DFT results

Formula & Space group & Case & Theory & Remark & Result \\
\hline
Pt5GaP & P4/mmm & Ag substituting for Ga, 1 in 4 & HSE & - & DOS within ~0.4 eV of E$_{F}$ 0.222 states/eV per atom \\
LaCu$_{3}$Ga$_{4}$ & No. 123 & neutral Ga on the Cu site (8-fold site), 32-atom simulation cell & r2SCAN+rVV10+SOC & - & DOS within ~0.4 eV of E$_{F}$ 0.423 states/eV per atom \\
Nb$_{2}$Pd & No. 69 & Mo on the Nb site, on 1 of 18 sublattice sites & HISS & - & DOS within ~0.4 eV of E$_{F}$ 0.531 states/eV per atom \\
YPb$_{3}$ & No. 221 & Ca on the Y site, doped with 25% calcium & GGA-PBEsol & - & DOS within ~0.4 eV of E$_{F}$ 0.522 states/eV per atom \\
fcc Ir & Fm-3m & - & OFR2 & - & DOS within ~0.4 eV of E$_{F}$ 0.940 states/eV per atom \\
CrRh$_{3}$ & No. 187 & Ni on the Rh site (next to 3 Cr and 9 Rh), on 1 of 27 sublattice sites & r²SCAN & - & DOS within ~0.4 eV of E$_{F}$ 1.082 states/eV per atom \\
Si$_{6}$C & No. 160 & Al on the C site (site 1 of 2), on 1 of 8 sublattice sites & HSE & - & DOS within ~0.4 eV of E$_{F}$ 0.103 states/eV per atom \\
ordered RuGe$_{0.125}$Si$_{0.875}$ & No. 123 & - & HSE12s & - & DOS within ~0.4 eV of E$_{F}$ 0.112 states/eV per atom \\
Nb$_{5}$Ni$_{4}$P$_{4}$ & No. 2 & Co on the Ni site, on 1 of 8 sublattice sites & HSE & - & DOS within ~0.4 eV of E$_{F}$ 0.330 states/eV per atom \\
LaPd$_{4}$Zn$_{7}$Ga & No. 8 & pair in the close arrangement & r²SCAN & doubtful: the cells may differ in a second way, such as a distortion that only some of them made, so their differences needn't come from the stated change & DOS within ~0.4 eV of E$_{F}$ 0.435 states/eV per atom \\
Ti2TaNbC4 & Pmm2 & N substituting for C (site 4 of 4), 1 in 16 & optB88-vdW & - & DOS within ~0.4 eV of E$_{F}$ 0.304 states/eV per atom \\
NiBi$_{2}$O$_{6}$ & No. 58 & - & r²SCAN & - & DOS within ~0.4 eV of E$_{F}$ 0.264 states/eV per atom \\
ordered Zr$_{1.5}$Ti$_{0.5}$CSn & No. 156 & - & r²SCAN & - & DOS within ~0.4 eV of E$_{F}$ 0.404 states/eV per atom \\
BaMo$_{6}$Te$_{8}$ & No. 148 & neutral Mo on the Te site (3-fold site), 30-atom simulation cell & GGA-PBEsol & doubtful: the average over energy may be far from the value at the Fermi level itself, and can even change the other way & DOS within ~0.4 eV of E$_{F}$ 0.310 states/eV per atom \\
ZrFeCoGa & No. 216 & - & GGA-PBEsol & - & DOS within ~0.4 eV of E$_{F}$ 0.535 states/eV per atom \\
ordered Hf$_{2.5}$Zr$_{0.5}$ZnP & No. 8 & - & BLYP & - & DOS within ~0.4 eV of E$_{F}$ 0.697 states/eV per atom \\
ordered InTe$_{0.4}$Se$_{0.2}$S$_{0.4}$ & No. 12 & neutral S interstitial, 30-atom simulation cell & GGA-PBEsol & - & DOS within ~0.4 eV of E$_{F}$ 0.350 states/eV per atom \\
ordered Zr$_{0.625}$Ti$_{0.375}$N & No. 35 & - & vdW-DF3-opt1 & - & DOS within ~0.4 eV of E$_{F}$ 0.388 states/eV per atom \\
BaGa$_{2}$Ge$_{2}$ & No. 63 & - & r2SCAN+SOC & - & DOS within ~0.4 eV of E$_{F}$ 0.146 states/eV per atom \\
Ag4Zn & C2/m & - & GGA-PBEsol & - & DOS within ~0.4 eV of E$_{F}$ 0.259 states/eV per atom \\
molybdenum diarsenide (MoAs$_{2}$) & No. 36 & - & GGA-PBEsol & - & DOS within ~0.4 eV of E$_{F}$ 0.261 states/eV per atom \\
Au$_{5}$Al & No. 189 & neutral Al on the Au site (next to 2 Al and 10 Au), 36-atom simulation cell & HSE & - & DOS within ~0.4 eV of E$_{F}$ 0.250 states/eV per atom \\
TiCr$_{6}$P$_{4}$ & No. 187 & As on the P site (6-fold site), doped with 12.5% arsenic & BEEF-vdW & - & DOS within ~0.4 eV of E$_{F}$ 0.989 states/eV per atom \\
BaRhPtIn$_{2}$ & No. 129 & neutral Ba-site vacancy, 30-atom simulation cell & HSE & - & DOS within ~0.4 eV of E$_{F}$ 0.389 states/eV per atom \\
Ti$_{2}$Sn & No. 139 & neutral Ti on the Sn site, 27-atom simulation cell & r2SCAN+D3(BJ) & - & DOS within ~0.4 eV of E$_{F}$ 0.927 states/eV per atom \\
ZrV$_{4}$Mo & No. 216 & Cr on the vanadium site, on 1 of 16 sublattice sites & SG4 & - & DOS within ~0.4 eV of E$_{F}$ 1.233 states/eV per atom \\
MgYSn$_{2}$ & No. 121 & neutral Mg on the Y site (12-fold site), 32-atom simulation cell & r²SCAN & - & DOS within ~0.4 eV of E$_{F}$ 0.270 states/eV per atom \\
Rh$_{3}$Cu$_{2}$Ag$_{2}$ & No. 63 & - & GGA-PBEsol & - & DOS within ~0.4 eV of E$_{F}$ 0.946 states/eV per atom; degree of spin polarisation around E$_{F}$ -3.94 %; maximum spin magnetic moment on a single atom 0.268 μB; mixing energy relative to Rh$_{3}$Cu$_{4}$ and Rh$_{3}$Ag$_{4}$ in the I4/mmm structure 43.03 meV per atom \\
rutile tungsten(IV) oxide & No. 136 & - & vdW-DF-C09 & - & DOS within ~0.4 eV of E$_{F}$ 0.312 states/eV per atom \\
La$_{5}$SiTe$_{4}$ & No. 87 & Y on the La site (next to 2 Si and 4 Te), on 1 of 20 sublattice sites & r2SCAN+SOC & - & DOS within ~0.4 eV of E$_{F}$ 0.536 states/eV per atom \\
Cs$_{2}$NbClI$_{5}$ & No. 107 & K on the Cs site, doped with 12.5% potassium & MS0 & - & DOS within ~0.4 eV of E$_{F}$ 0.653 states/eV per atom \\
Hf$_{3}$Ta$_{2}$NbN$_{6}$ & No. 156 & C on the N site (site 4 of 6), on 1 of 24 sublattice sites & WC & - & DOS within ~0.4 eV of E$_{F}$ 0.292 states/eV per atom \\